Computed values

| crystal | case | functional | remark | adsorption energy before reaction (negative if bound) [eV] | reaction energy (from the separated reactants to the separated products) [eV] | reaction energy (from the separated reactants to the separated products, at the best site found) [eV] | reaction energy (from the separated reactants to the adsorbed products, before desorption) [eV] | desorption energy of the gaseous product [eV] |
|---|---|---|---|---|---|---|---|---|
| amorphous SiO2 surface with an OH density of 4.1 nm⁻² | reaction O-SiMe(OMe)2* + H2O → O-SiMe(OH)(OMe)* + MeOH (co-reactant's ligand exchange; following O-H* + SiMe(OMe)3 → O-SiMe(OMe)2* + MeOH; the grafted Si is bonded to one O of the surface), in-plane supercell area 1.45 nm² | rev-vdW-DF2//r2SCAN+rVV10 | not checked against measurements; one patch of a glass that a learned potential made | -0.48 | 0.24 | -0.03 | -0.17 | 0.41 |